| Formula | Space group | Case | Theory | Conduction band minimum below the vacuum level [eV] |
|---|---|---|---|---|
| ordered Ti0.5Zr0.5O2 | #113 | (1 0 0) slab, 4.8 Å thick layer | vdW-DF-cx | 4.01 |